Simulation summary

With HSE06 on r2SCAN+rVV10 geometries, we obtain for Hf$_{0.5}$Zr$_{0.5}$O$_{2}$, polar orthorhombic phase (Pca21) (ε = -3% (biaxial), (011) film, Hf$_{16}$Zr$_{16}$O$_{64}$ SQS supercell, uniform P reversal, oxygen moving across the cation planes via a Pbcm structure) a calculated band gap (at the transition state) of 5.6 eV.

Calculations on a gain peak (mostly the antisymmetric C-H stretch of CH3 bonded to N; the lower in wavenumber of 2 such) in the infrared difference spectrum (after less before, reacting groups only, field normal to the surface, 20 cm-1 line width) of the step C-H* + Hf(NMe2)4 → C-Hf(NMe2)3* + HNMe2 on H-terminated diamond(111) (one H per surface C atom) (cell area 0.9 nm²) with r2SCAN+rVV10 (remark: the product may have lower forms) yield a harmonic wavenumber of 2967 cm-1.

Calculations on Ru-site Ta at the commensurate RuAl(110)/TiN(111) heterointerface, Ti-terminated on the TiN side (one impurity atom per 1.64 nm², near-coincidence match of 13:21 surface cells, in-plane rotation 11.3°, misfit accommodated by straining TiN 1.7% and -1.2%) with r²SCAN (remark: not checked against measurements; an idealized interface, with no sites tried inside the TiN; the conductor would break within itself first) yield a free-surface segregation energy from a substitutional site in bulk RuAl (negative if bound) (solute on the RuAl fracture surface) of -0.97 eV.

With ωB97X-D3(BJ), we obtain for an intermediate of the gas-phase ligand exchange MoOCl3 + Al(N(CH3)2)3 → MoO(N(CH3)2)Cl2 + Al(N(CH3)2)2Cl (doublet, with both the old and the new bonds) an entropy at 298 K and 1 bar relative to the separated reactants of -205.7 J/(mol K), a total Hirshfeld charge on the first reactant's atoms of -0.06 e and a net spin population on the first reactant's atoms of 0.96.

With PBEsol on r2SCAN geometries, we obtain for La dissolved interstitially in a-SiCN:H with 21% H (averaged over the lowest-energy site in each cell) (remark: not checked against measurements; the glass is a bond-switching model; the guest binds to a flaw of the glass in some cells) a transition level above valence band (+1/0) of 1.91 eV.

Calculations on the aqueous cleavage of the W-O bond of WO2(OH)-OWO2OH (a cluster model of WO3) by HCl (3 further explicit waters, etchant at 1 mol/L, its parts already together, an alternative to the lowest path found, a path on which the metal first binds the new group) with ωB97M-V/SMD//B3LYP-D4 (remark: this method missed its lab check; the metal has fewer neighbors than in many solids, so may react far more easily than its film; the metal may hold too few waters; ωB97M-V's barriers on metals are below measured ones; forms with a further bridge, which can be much lower, were left out) yield a Gibbs energy barrier at 25 °C (largest rise from the reactants or any minimum reached first) of 56.2 kJ/mol.

With r²SCAN, we obtain for a perfect crystal of fluorite NiSi2 (pulled perpendicular to (113) at 0 K, transverse strains and shear held at zero, in the smallest cell, which rules out slip) (remark: not checked against measurements) an ideal tensile strength (the highest normal stress) of 25.4 GPa.

With r²SCAN, we obtain for H at an interstitial site in niobium (Im-3m) (108 atoms in the defect-free supercell) a highest principal value of the elastic dipole tensor of 3.5 eV.

With PBEsol, we obtain for orthorhombic antipolar Hf$_{0.5}$Zr$_{0.5}$O$_{2}$ (space group No. 61, Pbca) containing barium on 6.25% of its cation sites and charge-balancing oxygen vacancies on 3.12% of its O sites (coherent with the (111) plane of the polar phase at -2% biaxial strain, in its own most stable orientation, one SQS supercell (Hf$_{15}$Zr$_{15}$Ba$_{2}$O$_{62}$)) (remark: not checked against measurements) an energy relative to the polar Pca21 film of -33.9 meV per formula unit.

Calculations on N migration by the interstitial mechanism in zinc-blende GaAs (F-43m) (path: the lowest for long-range travel, charge -1) with r²SCAN (remark: this method missed its lab check) yield a migration barrier at a hydrostatic volume change of -1.5% of 1.626 eV, a migration barrier at a hydrostatic volume change of +1.5% of 1.585 eV, a migration barrier at -2% biaxial strain in the (001) plane in the most favourable orientation of 1.831 eV, a migration barrier at +2% biaxial strain in the (001) plane in the most favourable orientation of 1.641 eV, a migration barrier at -1% strain under uniaxial stress along [110] in the most favourable orientation of 1.639 eV and a migration barrier at +1% strain under uniaxial stress along [110] in the most favourable orientation of 1.612 eV.

Calculations on the O atom (of those within 4 Å) whose 1s level changes most at interstitial H (charge -1) in amorphous-phase In$_{2}$O$_{3}$ with LAK ΔSCF on r2SCAN geometries (remark: not checked against measurements; a learned potential made the glass; without the cell's charged background, about 0.2 eV higher per unit of positive charge; some sites aren't minima in HSE06; some sites include a lasting rearrangement of the glass; most sites probably have a lower form) yield a core-level O 1s binding-energy shift (relative to its element's mean in the defect-free film, mean over 28 sites) of -0.32 eV, a core-level O 1s binding-energy shift (relative to its element's mean in the defect-free film, lowest of 28 sites) of -0.88 eV, a core-level O 1s binding-energy shift (relative to its element's mean in the defect-free film, highest of 28 sites) of 0.35 eV, a core-level O 1s binding-energy shift (relative to its element's mean in the defect-free film, mean over the 10 sites where it's bonded to 3 In) of -0.54 eV and a core-level O 1s binding-energy shift (relative to its element's mean in the defect-free film, mean over the 18 sites where it's bonded to 4 In) of -0.19 eV.

With r2SCAN+rVV10//rev-vdW-DF2, we obtain for the reaction SiH4* → SiH3* + H* on Si-terminated MnP-type RhSi(011) (axes b < a < c) precovered with 4.4 CH2CHCH2 per nm² (surface cell area 1.58 nm²) (remark: not checked against measurements) a reaction energy (each species adsorbed separately) of -1.22 eV.